DFT results

amorphous MoO$_{3}$, OH coverage 4.1 nm⁻² (native MoOx model), bis(ethylcyclopentadienyl)ruthenium adsorbed on a full inhibitor layer of butanethiol (bound by BuSH + OH* → C4H9S* + H2O; 4.1 per nm²), 10 Pa gas pressure, 1.46 nm² cell by transition-state theory on rev-vdW-DF2//r²SCAN+rVV10 (remark: not checked against measurements; one patch of a glass that a learned potential made; with estimated vibrations) -> log10 of the equilibrium site occupancy (fraction of sites) by the intact molecule at 250 °C, neglecting reactions -7.2
chlorinated m-HfO$_{2}$(-111) (2.3 terminal Cl/nm², 6.9 bridging Cl/nm²), bis(ethylbenzene)molybdenum adsorbed, 1.31 nm² supercell by rev-vdW-DF2//r²SCAN+rVV10 (remark: not checked against measurements; an electron probably moves on adsorption; includes the strain of a crowded layer) -> adsorption energy for molecular (undissociated) adsorption, negative if favourable -0.91 eV
Ru(0001) with a (2×2) overlayer of 0.25 ML O in hcp hollow sites, reaction Ru(tmm)(CO)3 → C7H5O3Ru* + H* (by C-H scission, on the surface's metal atoms; Ru(tmm)(CO)3 = tricarbonyl(trimethylenemethane)ruthenium) at a full inhibitor layer of (dimethylamino)trimethylsilane (bound by SiMe3(NMe2) → SiC3H9* + C2H6N*; 1.1 per nm²), 1.76 nm² supercell by rev-vdW-DF2//r²SCAN+rVV10 (remark: not checked against measurements; the inhibitors move aside, over an unknown barrier) -> E$_{TS}$ relative to the separated reactants -0.87 eV, activation barrier from the adsorbed state 0.66 eV, transition-state destabilization by the inhibitor (positive if raised), inhibited minus uninhibited surface at their respective best sites 0.76 eV
clean TiN(100) surface, reaction RuO4 → RuO3* + O* at a full inhibitor layer of methanesulfonic acid (bound by MeSO3H → CH3SO3* + ½ H2; 5.6 per nm²), 1.78 nm² supercell by optB88-vdW//r²SCAN+rVV10 (remark: not checked against measurements; from a constrained structure, not a true saddle; its electronic state is in doubt; the adsorbed precursor is ionized, so this holds only at about one per cell) -> activation barrier from the adsorbed state 4.32 eV
Si(100)-(2×1), with one H on each dimer atom, reaction Si-H* + MoOCl4 → Si-(MoOCl4·H)*, 1.18 nm² cell, gas at 10 Pa by transition-state theory on HSE06-D3(BJ)//r²SCAN+rVV10 (remark: r2SCAN+rVV10 missed its lab check on sticking probabilities; a higher saddle may lie on the way; an electron probably moves on adsorption; its electronic state is in doubt; the product can fall back, so it assumes a further step that takes 1 s; with estimated vibrations) -> log10(r$_{net}$ / s⁻¹) per site at 150 °C, competing reactions neglected -4.3, log10(r$_{net}$ / s⁻¹) per site at 250 °C, competing reactions neglected -5.9, log10(r$_{net}$ / s⁻¹) per site at 350 °C, competing reactions neglected -6.9, log10(r$_{net}$ / s⁻¹) per site at 450 °C, competing reactions neglected -7.7
amorphous TiO2 with 4.1 OH per nm², reaction O-H* + Ru(dmpd)2 → O-Ru(dmpd)* + Hdmpd (Ru(dmpd)2 = bis(2,4-dimethylpentadienyl)ruthenium), 1.46 nm² cell, gas at 10 Pa by transition-state theory on optB88-vdW//r²SCAN+rVV10 (remark: r2SCAN+rVV10 missed its lab check on sticking probabilities; one patch of a glass that a learned potential made) -> log10 of the reaction probability at 250 °C -0.1
bare tungsten(110), W(CO)6 adsorbed on a full inhibitor layer of butanethiol (bound by BuSH → C4H9S* + ½ H2; 6.1 per nm²), 1.48 nm² supercell by r²SCAN+rVV10 -> shortest O–H distance between the molecule and an inhibitor (O in the molecule, H in the inhibitor) 2.72 angstrom, z(W, precursor) − z(top heavy atom, undisturbed layer) 4.2 angstrom, adsorbate net charge from Bader analysis -0.11 e
clean amorphous Al$_{2}$O$_{3}$, reaction Ru(dmbd)(CO)3 → Ru(dmbd)(CO)2* + CO (Ru(dmbd)(CO)3 = tricarbonyl(2,3-dimethylbutadiene)ruthenium), 10 Pa gas pressure, 1.11 nm² cell by transition-state theory on r²SCAN+rVV10 (remark: this method missed its lab check on sticking probabilities; one patch of a glass that a learned potential made) -> log10(r$_{net}$ / s⁻¹) per site at 150 °C, competing reactions neglected -2.0, log10(r$_{net}$ / s⁻¹) per site at 250 °C, competing reactions neglected -2.0, log10(r$_{net}$ / s⁻¹) per site at 350 °C, competing reactions neglected -2.0, log10(r$_{net}$ / s⁻¹) per site at 450 °C, competing reactions neglected -1.9
bare rhodium(111), reaction [C4H9S]* + Hf(NMe2)4 → NMe2* + [C4H9S]Hf(NMe2)3 (Hf(NMe2)4 = tetrakis(dimethylamido)hafnium) at a full inhibitor layer of butanethiol (bound by BuSH → C4H9S* + ½ H2; 7.0 per nm²), less one molecule per cell,, 10 Pa gas pressure, 0.99 nm² cell by transition-state theory on optB88-vdW//r²SCAN+rVV10 (remark: not checked against measurements; a surface atom is drawn up, over an unknown barrier; an inhibitor lifts off the surface, over an unknown barrier; from a constrained structure, not a true saddle; its electronic state is in doubt; r2SCAN+rVV10's magnetism here may be an artefact; the reference layer relaxed to a lower form; with estimated vibrations) -> Arrhenius activation energy of the reaction from the adsorbed state at 250 °C 3.40 eV, log10(k/s⁻¹) from the adsorbed state at 250 °C -24.3, log10 of the reaction probability at 250 °C -35.9
hydrogen-passivated Si$_{0.5}$Ge$_{0.5}$(100)-(2×1) surface with a single H on every dimer atom, reaction Ge-H* + MoF6 → Ge-MoF5* + HF, 1.22 nm² supercell by rev-vdW-DF2//r²SCAN+rVV10 (remark: not checked against measurements; one random arrangement of the alloy) -> reaction energy with the products still adsorbed, referenced to the separated reactants 0.16 eV, energy of the separated products relative to the separated reactants 0.26 eV, product desorption energy 0.10 eV
Ge(100)-(2×1) with two H per dimer, one on each dimer atom, reaction Ge-H* + MoOCl4 → Ge-Cl* + MoHOCl3, 1.28 nm² supercell by rev-vdW-DF2//r²SCAN+rVV10 (remark: r2SCAN+rVV10 missed its lab check on barriers) -> E$_{TS}$ relative to the separated reactants -0.14 eV
bare copper(111), reaction RuO4 → RuO3* + O* at a full inhibitor layer of isopropanol (bound by iPrOH → C3H7O* + ½ H2; 3.4 per nm²), 10 Pa gas pressure, 1.48 nm² cell by transition-state theory on rev-vdW-DF2//r²SCAN+rVV10 (remark: not checked against measurements; the inhibitors move aside, over an unknown barrier; with estimated vibrations) -> Arrhenius activation energy of the reaction from the adsorbed state at 250 °C 0.93 eV, log10(k/s⁻¹) from the adsorbed state at 250 °C 4.2, log10(k$_{rev}$/s⁻¹) at 250 °C 6.4, log10 of forward reaction events per site per second at 250 °C, disregarding the reverse reaction 3.9